DFT results

Ga vacancy containing 3 extra H near the interface of an amorphous SiO2 film on amorphous InGaZnO4, z = 2.6 Å into amorphous InGaZnO4, with z = 0 at interface 1 by TASK (remark: one site in one model; shallow levels aren't counted; includes a wider rearrangement of the stack) -> stable charge across the gap of amorphous InGaZnO4 0.00 e